First-principles data

formula, space group, method, remark, energy of mixing from KBr and CsBr in the Pm-3m structure [meV/atom]
CsK3Br4, Im-3m, r²SCAN, doubtful: it includes the strain energy of another functional's geometry, 27.40
Cs3KBr4, Im-3m, r²SCAN, doubtful: it includes the strain energy of another functional's geometry, 20.73